First-principles data

At the r²SCAN level, a Cl-on-Se substitution (Cl_Se) (next to 3 K, 2 Sr and 1 Th) in potassium strontium thorium selenide K2SrThSe4 (space group P2/m) (1 in 16) shows a cell length a of 7.674 Å, a lattice constant b of 4.385 Å, a unit cell dimension c of 8.020 Å, an average bond length at the dopant site (6 nearest neighbors) of 3.257 Å and a per-atom volume change ΔV/V0 of -0.780 %.
At the r²SCAN level, a Sn-on-Sb substitution (Sn_Sb) in In4P2AsSb (space group P-4m2) (1 in 4) shows a cell length a of 4.296 Å, a unit cell dimension c of 12.42 Å, an average bond length at the dopant site (4 nearest neighbors) of 2.789 Å and a per-atom volume change ΔV/V0 of 0.091 %.
At the GGA-PBEsol level, a film with its surfaces parallel to the (11-20) planes of Hg-Sn-Bi compound HgSnBi2 (about 9 Å thick ({110} on the underlying cubic axes)) shows a cell length a of 7.470 Å, a lattice constant b of 7.611 Å, a nearest-neighbor distance averaged over all atoms of 3.040 Å and a geometric thickness (center to center of the outermost atoms) of 7.025 Å.
According to r²SCAN, a Fe-on-Cu substitution (Fe_Cu) (site 1 of 6) in Co-Ni-Cu compound Co2NiCu3 (space group P3m1) (16.7% Fe) has a cell length a of 2.480 Å, an average bond length at the dopant site (12 nearest neighbors) of 2.529 Å and a per-atom volume change ΔV/V0 of 0.312 %.